Simulation summary

GaBiO4 (Cmmm) by mBJ -> theoretical E$_{g}$ 0.84 eV
NaRhTe2 (R-3m) by TM -> theoretical E$_{g}$ 0.29 eV
RbCuSe (P63/mmc) by GGA-PBEsol -> ΔH$_{f}$ -0.64 eV atom⁻¹
InB2AsSb2 (P3m1) by r²SCAN -> volume per atom 21.6 Å³ per atom
Co4Ti3Ni (Im-3m) by r²SCAN -> density of states within about 0.2 eV of the Fermi energy 0.797 states/eV per atom, near-E$_{F}$ spin polarization 7.06 %, maximum spin magnetic moment on a single atom 1.200 Bohr magnetons
Ge$_{5}$Si$_{2}$C (No. 35) by r²SCAN -> ΔH$_{f}$ 0.26 eV atom⁻¹
YLuPSbO$_{8}$ (No. 119) by r²SCAN (remark: without LO-TO splitting) -> highest-frequency Γ mode without LO–TO splitting 1028 cm⁻¹
Ta$_{6}$O (No. 12), (001) plane strained biaxially by -1.2% by SevenNet-0 (machine-learned potential) -> volume per atom 16.6 Å³ per atom
YPdZnSi$_{2}$ (No. 119) by DFT-LDA -> ΔH$_{f}$ -0.82 eV atom⁻¹
Cu$_{4}$Sn (No. 87), (001) plane strained biaxially by +0.8% by r²SCAN -> volume per atom 13.5 Å³ per atom
NbSn (No. 198) by HSE -> density of states within about 0.2 eV of the Fermi energy 0.344 states/eV per atom
Hf$_{3}$ZrC (No. 221) by PET-OMAD-S (machine-learned potential) (remark: without LO-TO splitting) -> highest-frequency Γ mode without LO–TO splitting 556 cm⁻¹
ThTeF$_{2}$ (No. 59), -1.6% axial strain in the [001] direction by HSE -> lattice constant a 4.206 Å, unit-cell parameter b 5.828 Å, c lattice constant 6.280 Å, ρ$_{calc}$ 8.578 g/cc, mean NN distance 2.644 Å, d$_{min}$(Te–first shell) 3.214 Å
Cs$_{2}$TlCl$_{5}$ (No. 107) by PET-OMAD-S (machine-learned potential) -> elastic constant C$_{44}$ 1.34 GPa, Poisson's ratio (Hill) 0.389, polycrystalline longitudinal elastic wave velocity v$_{l}$ 1.870 km s⁻¹, v$_{t}$ (polycrystal) 0.796 km s⁻¹, Debye temperature from elastic wave velocities 81.44 K
GaB$_{2}$NP$_{2}$ (No. 156) by AM05 -> CBM effective mass 0.24 mₑ
LaZrCu$_{2}$Ga$_{2}$ (No. 187) by HSE -> ΔH$_{f}$ -0.51 eV atom⁻¹
Zn4S2SeTe (Pm), +0.8% uniaxial strain along [100] by GGA-PBEsol (remark: without LO-TO splitting) -> highest-frequency Γ mode without LO–TO splitting 310 cm⁻¹
Ge$_{3}$Sn$_{3}$C$_{2}$ (No. 25) by PET-OMat-S (machine-learned potential) -> ΔH$_{f}$ 0.45 eV atom⁻¹
CaCu$_{2}$GaSi (No. 107), keeping the CaRh$_{2}$GaSi lattice by HSE -> density of states within about 0.2 eV of the Fermi energy 0.322 states/eV per atom
KYS$_{2}$ (No. 166), (11-20) plane strained biaxially by -1% by PET-OMAD-S (machine-learned potential) -> elastic strain energy 1.516 meV/atom, average in-plane normal stress (+ tensile, − compressive) -0.991 GPa
Ta$_{2}$CuAl (No. 139) by r²SCAN -> volume per atom 15.6 Å³ per atom
Cd$_{2}$Zn$_{2}$S$_{3}$Te (No. 160), (0001) plane strained biaxially by -3% by GGA-PBEsol -> elastic strain energy 14.08 meV/atom, average in-plane normal stress (+ tensile, − compressive) -3.283 GPa
HgAlSI (P3m1) by vdW-DF3-opt2 -> CBM effective mass 0.23 mₑ
Pt3In4 (Cmmm) by r²SCAN -> bulk resistivity at room temperature 14.7 μΩ-cm